crystal	case	method	remark	mean Si-H bond length between added atoms and the substrate [Å]
Si-terminated fluorite NiSi2(111) with an ordered adlayer of one H atom per primitive surface cell	cut with its top layer 0.78 Å above the next (Ni) layer, primitive surface cell	DFT-r2SCAN	the layer's order was imposed	1.49